Computed values

With r2SCAN, we obtain for a Bi atom occupying a Te lattice site (site 3 of 6) in Zn₃Cd₄SeTe₆ (R3m, #160) (1 of 18 replaced) (remark: doubtful: the moment doesn't fit the electron count, so bands are partly filled on this k-mesh) a total spin moment ms of the cell of 0.556 μB and a largest single-site spin moment (m_max) of 0.119 μB.
Calculations on a (112̄0) slab of KCs₄H₅ (R3̄m, #166) (slab thickness = 6.5 Å) with LDA yield an E_surf of 0.35 J m⁻².
Calculations on Ga₂Ta₃Zr (Fmm2, #42) with HISS yield a calculated energy band gap of 0.00 eV.
With PET-OMat-S (machine-learned potential), we obtain for Rh4CuNiAl6 (C2/m) an average volume per atom of 13.3 A^3/atom.
With AM05, we obtain for Cd substituting for Au (6-fold site) in YPdAu4 (R3m) (6.25% Cd) a density of electronic states g(E) within roughly 0.4 eV on either side of the Fermi level of 0.422 states/eV per atom.
With HSE06, we obtain for α-Ga₄GeO₈ (C2/m, #12) a calculated max. energy gap near EF of 4.250 eV and a calculated electronic gap between occupied and empty levels of 4.250 eV.
Calculations on a La atom occupying a Ba lattice site in Ir₃Ba₂O₉ (I23, #197) (1 of 4 replaced) with r2SCAN+SOC yield a density of electronic states g(E) within roughly 0.4 eV on either side of the Fermi level of 0.469 states/eV per atom.
Calculations on AuPd₅ (C2/m, #12) with HSE06 yield a density of electronic states g(E) within roughly 0.4 eV on either side of the Fermi level of 1.155 states/eV per atom.
Calculations on a S atom occupying an I lattice site in bismuth selenide iodide (BiSeI) (P2₁/m, #11) (1 of 8 replaced) with r2SCAN+D3(BJ) yield a unit-cell parameter a of 6.762 angstrom, a b-axis length of 4.177 angstrom, a lattice constant c of 7.414 angstrom, an avg. dopant–NN distance (3 neighbors) of 2.760 angstrom and a change in cell volume per atom of -3.315 %.
Calculations on NbBaAs (P4/nmm, #129) with PBEsol yield a density of electronic states g(E) within roughly 0.4 eV on either side of the Fermi level of 0.507 states/eV per atom.
Calculations on a (100) slab of Ga₅PSb₄ (Imm2, #44) (slab thickness = 8.5 Å) with PET-OMat-S+D3(BJ) (machine-learned potential) yield an E_surf of 0.68 J m⁻².
With PBEsol, we obtain for a neutral Au vacancy in RbAu3Si (R3) (35-atom cell, from the pure elements) a formation enthalpy of 0.13 eV.
With r2SCAN, we obtain for SrCaRuH6 (F-43m) a Debye temperature from elastic wave velocities of 460.8 K.
With HSE06+D3(BJ), we obtain for a sheet of AgP2VS6 (P2/c) (2 layers) (remark: not the ground state) a net spin moment of 0.20 Bohr magnetons per atom.
Calculations on Au₂Rh₂Sr₄CN (I4/mmm, #139) with HSE06 yield a density of electronic states g(E) within roughly 0.4 eV on either side of the Fermi level of 0.259 states/eV per atom, a Hill-averaged shear modulus GH of 34.82 GPa, a Young's modulus E in the Hill approximation of 89.22 GPa, a highest Γ-point phonon frequency of the simulation cell of 858.0 cm-1, an enthalpy of mixing ΔH_mix from the P4/mmm end members Sr₂RhAuN and Sr₂RhAuC of -38.41 meV/atom and a polycrystalline Poisson's ratio ν (Hill average) of 0.281.
Calculations on a (100) slab of CdCa₂Sb₂ (Pnma, #62) (slab thickness = 10.7 Å) with r2SCAN yield an E_vac − E_VBM of 3.26 eV.
With PBEsol, we obtain for Al₄Co₈Sc₃Zr (Pm3̄m, #221) a calculated energy band gap of 0.00 eV.
Calculations on a 2D slab of AgHS (Aem2, #39) (4-layer slab) with rVV10 yield a me* of 0.43 m₀.
With PBEsol, we obtain for Pb substituting for Al in Fe4CoAl2 (R-3m) (1 in 8) a unit-cell parameter a of 4.009 angstrom, a lattice constant c of 17.53 angstrom, an avg. dopant–NN distance (14 neighbors) of 2.716 angstrom and a change in cell volume per atom of 3.767 %.
With HISS, we obtain for Sn₃Nb₂S₁₀ (C2/m, #12) a calculated energy band gap of 0.56 eV.
With r2SCAN+rVV10, we obtain for a (112̄0) slab of OsBaF₆ (R3̄m, #166) (slab thickness = 11.3 Å) (remark: doubtful: it includes the strain energy of another functional's geometry) an E_surf of 0.37 J m⁻².
With HSE06, we obtain for a (100) slab of PdZr₂Ge₂ (P4/mbm, #127) (slab thickness = 13.2 Å) a density of electronic states g(E) within roughly 0.2 eV on either side of the Fermi level of 0.442 states/eV per atom.
With r2SCAN, we obtain for PdRb₂Se₂ (Immm, #71) a Hill-averaged shear modulus GH of 14.33 GPa, a Young's modulus E in the Hill approximation of 37.10 GPa, a polycrystalline Poisson's ratio ν (Hill average) of 0.295, a longitudinal acoustic velocity (polycrystalline average) of 3.175 km/s, a speed of sound (shear waves, polycrystal) of 1.713 km/s and a Debye temperature from elastic wave velocities of 184.0 K.
Calculations on P substituting for N (next to 3 Hf and 3 Sc) in Sc5Hf3N8 (R-3m) (1 in 16) with TM (remark: doubtful: it includes the strain energy of another functional's geometry) yield a substitution energy E_sub of 3.56 eV.